Simulation summary

In2Rh2Ca [P4/mbm] by r2SCAN → volume 19.0 Å³ per atom
Mg2Rh6C [Fm-3m] by r2SCAN → volume 13.5 Å³ per atom